Simulation summary

[PBEsol] MgSc2SiN4 (I-42m, tetragonal) (remark: without LO-TO splitting): highest phonon wavenumber at q = 0 (without LO–TO splitting) = 759 cm⁻¹
[SOGGA] ordered InP0.75Sb0.25 (Amm2, orthorhombic), +1.5% biaxial strain in (100), no Poisson relaxation: E_strain = 5.276 meV atom⁻¹, mean in-plane stress σ_∥ (positive = tensile) = 2.014 GPa
[HSE06] RbYIn2I6 (R3, rhombohedral): theoretical energy band gap = 2.83 eV
[r2SCAN] Ti4N (Pm-3m, cubic): unit-cell edge length a = 4.158 angstrom, volumetric mass density = 4.746 g cm⁻³, mean nearest-neighbour distance = 2.251 angstrom, mean N–neighbor distance (6 nearest neighbors) = 2.079 angstrom